Computed values

Formula & Space group & Theory & Result \\
\hline
Mo3S4 & P-1 & r2SCAN & elastic stiffness constant C45 1.6 GPa; elastic stiffness constant C46 1.3 GPa; elastic stiffness constant C56 14.7 GPa \\
GdNiAl2 & Cmcm & r2SCAN & elastic stiffness constant C11 175 GPa; elastic stiffness constant C12 69.9 GPa; elastic stiffness constant C13 77.3 GPa; elastic stiffness constant C22 112 GPa; elastic stiffness constant C23 53.7 GPa; elastic stiffness constant C33 163 GPa \\
C8H6Cl4CuN4 & P21/c & r2SCAN+rVV10 & elastic stiffness constant C11 24.3 GPa; elastic stiffness constant C12 7.2 GPa; elastic stiffness constant C13 8.0 GPa; elastic stiffness constant C22 51.4 GPa; elastic stiffness constant C23 18.9 GPa; elastic stiffness constant C33 25.9 GPa \\
LaRhAl & Pnma & r2SCAN & elastic stiffness constant C44 42.8 GPa; elastic stiffness constant C55 25.4 GPa; elastic stiffness constant C66 17.1 GPa \\
Sc3IrC4 & C2/m & r2SCAN & elastic stiffness constant C11 391 GPa; elastic stiffness constant C12 127 GPa; elastic stiffness constant C13 111 GPa; elastic stiffness constant C22 405 GPa; elastic stiffness constant C23 112 GPa; elastic stiffness constant C33 359 GPa \\
ZnHPO4·H2O & P-1 & r2SCAN+rVV10 & elastic stiffness constant C45 -8.7 GPa; elastic stiffness constant C46 1.5 GPa; elastic stiffness constant C56 -1.9 GPa \\
ordered FeSe1.5S0.5 & Pm & r2SCAN & elastic stiffness constant C11 259 GPa; elastic stiffness constant C12 85.3 GPa; elastic stiffness constant C13 41.7 GPa; elastic stiffness constant C22 258 GPa; elastic stiffness constant C23 39.2 GPa; elastic stiffness constant C33 329 GPa \\
MnCoP & Pnma & r2SCAN & elastic stiffness constant C44 131 GPa; elastic stiffness constant C55 121 GPa; elastic stiffness constant C66 116 GPa \\
La3CoC4 & C2/m & r2SCAN & elastic stiffness constant C44 56.7 GPa; elastic stiffness constant C55 43.8 GPa; elastic stiffness constant C66 11.8 GPa; elastic stiffness constant C15 -38.8 GPa; elastic stiffness constant C25 5.0 GPa; elastic stiffness constant C35 15.6 GPa \\
cubic potassium hexabromoiridate & - & r2SCAN+rVV10 & elastic stiffness constant C11 24.3 GPa; elastic stiffness constant C12 19.5 GPa; elastic stiffness constant C44 13.3 GPa \\
Sr6Pd2Cu & C2/m & r2SCAN+rVV10 & elastic stiffness constant C11 28.7 GPa; elastic stiffness constant C12 15.2 GPa; elastic stiffness constant C13 10.6 GPa; elastic stiffness constant C22 32.1 GPa; elastic stiffness constant C23 12.7 GPa; elastic stiffness constant C33 31.5 GPa \\
Sr8Ca2Mg & C2/m & r2SCAN & elastic stiffness constant C11 29.4 GPa; elastic stiffness constant C12 4.5 GPa; elastic stiffness constant C13 6.6 GPa; elastic stiffness constant C22 26.6 GPa; elastic stiffness constant C23 9.7 GPa; elastic stiffness constant C33 22.0 GPa \\
Ca2MgMoO6 & P21/c & r2SCAN & elastic stiffness constant C46 0.0 GPa \\
HfTaC2 & R-3m & r2SCAN & elastic stiffness constant C11 579 GPa; elastic stiffness constant C12 140 GPa; elastic stiffness constant C13 162 GPa; elastic stiffness constant C33 556 GPa; elastic stiffness constant C44 237 GPa; elastic stiffness constant C14 28.9 GPa \\
Sc2NiAl3 & P63/mmc & r2SCAN & elastic stiffness constant C11 212 GPa; elastic stiffness constant C12 54.1 GPa; elastic stiffness constant C13 52.6 GPa; elastic stiffness constant C33 231 GPa; elastic stiffness constant C44 82.5 GPa \\
Ti2Rh5Ge & Pbam & r2SCAN & elastic stiffness constant C44 136 GPa; elastic stiffness constant C55 141 GPa; elastic stiffness constant C66 79.2 GPa \\